{"formula": "trigonal MnPbSr2O6", "sg": "P-3m1, #164", "xc": "rVV10+U", "remark": "not the ground state", "net spin moment [μB per atom]": 0.30}
{"formula": "monoclinic Al2Mn2SrO7", "sg": "C2/c, #15", "xc": "r²SCAN", "net spin moment [μB per atom]": 0.67}